First-principles data

RbOsCl<sub>2</sub>F<sub>6</sub> in Pmmn, no. 59; r²SCAN+rVV10 shifted to the HSE06 gap; n (E ∥ a, λ = 589 nm) 1.56; index of refraction for b-polarized light (589 nm) 1.68; refractive index n<sub>c</sub> at 589 nm 1.54
PbAl2O4 in Ama2; r²SCAN shifted to the HSE06 gap; n (E ∥ a, λ = 589 nm) 1.88; index of refraction for b-polarized light (589 nm) 1.87; refractive index n<sub>c</sub> at 589 nm 1.90; vs measured: PbAl2O4 (phase not stated): refractive index = 1.91 (at 589 nm, in the basal plane), refractive index = 1.85 (at 589 nm, along c)
KNaSe<sub>5</sub> in Cm, no. 8; r²SCAN+rVV10 shifted to the HSE06 gap; refractive index n for 589 nm light polarised nearly normal to the b–c plane 3.21; index of refraction for b-polarized light (589 nm) 4.26; refractive index (589 nm, 4° from c) 4.46
Rb2AuH3 in C2/c; r²SCAN shifted to the HSE06 gap; refractive index n for 589 nm light polarised nearly normal to the b–c plane 1.94; refractive index (589 nm, 3° from c) 2.03; index of refraction for b-polarized light (589 nm) 2.31
Ba2VSi2O8 in P4bm; r²SCAN+U shifted to the HSE06 gap; refractive index for 589 nm light polarised normal to the c axis 1.73; refractive index n<sub>c</sub> at 589 nm 1.80
SrCaSb in I4/mmm, no. 139; r²SCAN+rVV10 shifted to the HSE06 gap; refractive index for 589 nm light polarised normal to the c axis 2.95; refractive index n<sub>c</sub> at 589 nm 2.06
AgMn<sub>2</sub>Cl<sub>8</sub> in P-1, no. 2; r²SCAN+U+rVV10 shifted to the HSE06 gap; 589 nm refractive index along an indicatrix axis inclined at 40° to b 1.86; index of refraction at 40° to the a-axis for a wavelength of 589 nm 1.86; 589 nm refractive index along an indicatrix axis inclined at 51° to b 2.63
Cs<sub>2</sub>CrCl<sub>5</sub>·4H<sub>2</sub>O in C2/c, no. 15; r²SCAN+U shifted to the HSE06 gap; index of refraction at 26° to the a-axis for a wavelength of 589 nm 1.57; index of refraction for b-polarized light (589 nm) 1.59; refractive index (589 nm, 55° from c) 1.68
TlCr3O8 in P-3; r²SCAN+U shifted to the HSE06 gap; refractive index for 589 nm light polarised normal to the c axis 2.38; refractive index n<sub>c</sub> at 589 nm 2.32
C<sub>8</sub>H<sub>12</sub>Br<sub>4</sub>CuN<sub>6</sub> in P2<sub>1</sub>/c, no. 14; r²SCAN+rVV10 shifted to the HSE06 gap; index of refraction for b-polarized light (589 nm) 1.94; index of refraction at 49° to the a-axis for a wavelength of 589 nm 1.98; refractive index (589 nm, 38° from c) 2.19
K<sub>3</sub>NaNp<sub>2</sub>Te<sub>6</sub> in C2/m, no. 12; r²SCAN+rVV10 shifted to the HSE06 gap; n(589 nm) nearly ⊥ ab 2.64; index of refraction at 44° to the a-axis for a wavelength of 589 nm 3.24; 589 nm refractive index along an indicatrix axis inclined at 44° to b 3.30
AsSeS in C2/m; r²SCAN+rVV10 shifted to the HSE06 gap; index of refraction at 6° to the a-axis for a wavelength of 589 nm 3.50; n(589 nm) nearly ⊥ ab 6.00; index of refraction for b-polarized light (589 nm) 6.31